Compound; Space group; Case; Functional; Remark; S (900 K, doping 1e+18 cm⁻³) [μV/K]; S (900 K, doping 1e+19 cm⁻³) [μV/K]; S (900 K, doping 1e+20 cm⁻³) [μV/K]; S (900 K, doping 1e+21 cm⁻³) [μV/K]
matlockite-type SrBrF; P4/nmm; hole carriers; r2SCAN + SOC; -; 834; 635; 438; 245
Ag2ZnSnTe3S; Cm; holes; r2SCAN + SOC; The undoped crystal's own electrons and holes change the coefficient by 10 μV/K or more up to 10¹⁹ per cm³ at 300 K, up to 10²⁰ at 600 K and up to 10²⁰ at 900 K, and the second set's often at heavier doping and lower temperature too. Those values, of which some even have their sign reversed, hang on the gap, and on giving electrons and holes the same relaxation time. r2SCAN usually makes a gap too narrow. HSE06 gives these bands a gap of 0.39 eV; -29; -4; 166; 114
LaMoO₅; P2₁/c; electrons in the conduction band; r2SCAN + SOC; -; -776; -578; -380; -185
Sr2Ti7O16; R-3; holes; HSE06 + SOC; -; 832; 634; 435; 238
elpasolite Rb₂NaYF₆; -; hole carriers; r2SCAN + SOC; The holes are so heavy that they may hop rather than move in bands, which the calculation assumes; 910; 712; 514; 315
zircon-type ScVO₄; I4₁/amd; electrons in the conduction band; r2SCAN + SOC; -; -655; -457; -263; -99
Y2Si3O3N4; P-421m; holes; HSE06 + SOC; -; 717; 519; 323; 142
LaAlWO6; P312; holes; r2SCAN + SOC; -; 875; 677; 479; 284
HfS₂; Fd3̄m; electrons in the conduction band; r2SCAN + SOC; The undoped crystal's own electrons and holes change the coefficient by 10 μV/K or more up to 10¹⁸ per cm³ at 900 K, and the second set's often at heavier doping and lower temperature too. Those values hang on the gap, and on giving electrons and holes the same relaxation time. r2SCAN usually makes a gap too narrow. HSE06 gives these bands a gap of 1.37 eV; -492; -378; -195; -73
WO₃; P2₁2₁2₁; electrons in the conduction band; r2SCAN + SOC; -; -704; -506; -310; -134
Ba2YGeS5; Cmc21; holes; HSE06 + SOC; -; 0; -1; -1; -5
YAg₃P₂S₈; C2/c; hole carriers; HSE06 + SOC; -; 772; 573; 375; 179